Calculated properties

Calculations on CuAlCr$_{4}$S$_{8}$ in F$\bar{4}$3m, No. 216 with DFT (PBE) yield a volume of 17.6 Å³/atom. Calculations on MoRuSe$_{2}$Te$_{2}$ in P2/m, No. 10 with DFT (PBE) yield a volume of 21.9 Å³/atom.